Crystal	Space group	Functional	Remark	Highest optical phonon frequency at Γ [cm⁻¹]
Li3AlMo2O6(AsO4)2	P-1	r2SCAN meta-GGA	without LO-TO splitting	966
Ag6IrF12	R-3	r2SCAN meta-GGA	without LO-TO splitting	540
Mn2Ga5	P4/mbm	r2SCAN meta-GGA	without LO-TO splitting	260
BaLaInO4	P21/c	r2SCAN meta-GGA	without LO-TO splitting	662